Within DFT (PBEsol), Ba6Pd5O15 [R32] is found to have a frequency of the lowest Γ-point optical mode (negative values denote imaginary frequencies) of -239.7 cm⁻¹.
Within PET-OMAD-S+D3(BJ) (machine-learned potential), Al₃GaIn₃N₇ [R3m] is found to have a frequency of the lowest Γ-point optical mode (negative values denote imaginary frequencies) of 46.67 cm⁻¹.
FeMn₂Ge [P4/mmm] was studied in DFT (PBEsol), where its frequency of the lowest Γ-point optical mode (negative values denote imaginary frequencies) equals 197.4 cm⁻¹.
Within PET-OMat-S (machine-learned potential), Co₂VW₂Si₄ [P3m1] is found to have a frequency of the lowest Γ-point optical mode (negative values denote imaginary frequencies) of -38.11 cm⁻¹.
FeCoY₂CSi₂ [Cm] was studied in PET-OMat-S (machine-learned potential), where its frequency of the lowest Γ-point optical mode (negative values denote imaginary frequencies) equals 149.0 cm⁻¹.
Within DFT (r2SCAN), Hg₂CdMgTe₄ [I4̄2m] is found to have a frequency of the lowest Γ-point optical mode (negative values denote imaginary frequencies) of 22.08 cm⁻¹.
W₂ZrHfC₂N₂ [C2/m] was studied in SevenNet-0 (machine-learned potential), where its frequency of the lowest Γ-point optical mode (negative values denote imaginary frequencies) equals -100.3 cm⁻¹.
Within hybrid DFT (HSE06), willemite-type Zn₂GeO₄ is found to have a frequency of the lowest Γ-point optical mode (negative values denote imaginary frequencies) of 68.36 cm⁻¹.